Simulation summary

Sb₄SSe₃Te₂ (space group R3m), ε_biax = -2% in the (0001) plane | rev-vdW-DF2 (remark: doubtful) | effective mass of electrons: 0.18 mₑ
Nb₅Pt (space group C2/m) | HSE | computed band-gap energy: 0.00 eV